Computed values

| Crystal | Case | Theory | Remark | Shortest central atom–ligand distance d(Cu–C) [Å] | Longest center-to-ligand Cu–C distance [Å] | MeCp-Cu-MeCp angle [degrees] |
|---|---|---|---|---|---|---|
| gaseous Cu(MeCp)2⁺ | triplet, cation of: bis(methylcyclopentadienyl)copper | ωB97X-D3(BJ) | a ground state's spin is unsure | 2.184 | 2.213 | 178 |